Simulation summary

| crystal | method | remark | binding energy of the free neutral atom to the sheet (positive if bound) [eV] |
|---|---|---|---|
| substrate-free 1L 2H-WS<sub>2</sub> with one Mo adatom | r²SCAN+rVV10 | the same atoms are lower as another defect; not checked against measurements | 0.82 |
| substrate-free 1L 2H-MoS<sub>2</sub> with one Fe adatom | DFT-HSE06 | not checked against measurements | 0.84 |
| in-layer Hf interstitial defect in free-standing ML 1T-HfS<sub>2</sub> | rev-vdW-DF2 | depends on the cell's size; a carrier spreads over the cell; the same atoms are lower as another defect; not checked against measurements | 4.67 |
| substrate-free 1L 2H-WSe<sub>2</sub> with one W adatom | rev-vdW-DF2 | the same atoms are lower as another defect; not checked against measurements | 2.65 |
| single Sb adatom on a freestanding 1T-PtSe<sub>2</sub> monolayer | DFT-HSE06 | depends on the cell's size; not checked against measurements | 0.92 |
| Li adatom defect in free-standing monolayer h-BN | DFT-HSE06 | not checked against measurements | 0.01 |
| substrate-free 1L 2H-MoSe<sub>2</sub> with one K adatom | rev-vdW-DF2 | depends on the cell's size; a carrier spreads over the cell; not checked against measurements | 1.38 |
| an adatom of Na on free-standing monolayer 2H-MoTe2 | r²SCAN+rVV10 | not checked against measurements | 1.20 |